First-principles data

We ran r2SCAN on HSE06 geometries on La_Zr-La_Zr in ordered Hf0.5Zr0.5O2 (space group Pc, monoclinic) (polar orthorhombic phase, Hf and Zr in alternate (001) planes, charge -1, spin 1/2, about C1 symmetry, nucleus: Zr with 7 O at 2.02 to 2.28 Å, 2.12 Å from the atom with the most spin) (remark: this charge is never the stable one) and found that its quadrupole interaction constant eQV_zz/h for zirconium-91 is 39.5 MHz and its Voronoi spin population of the atom is -0.012 electrons.

When Ca_Zr-F_O in baddeleyite (zirconia) (charge 0, spin 1/2, on the O site with 3 Zr at a mean 2.09 Å, about C1 symmetry, nucleus: Zr with 7 O at 2.05 to 2.27 Å, 3.24 Å from the atom with the most spin) is calculated with PBEsol on HSE06 geometries (remark: this charge is never the stable one), the quadrupole interaction constant eQV_zz/h for zirconium-91 is -23.3 MHz and the Voronoi spin population of the atom is -0.003 electrons.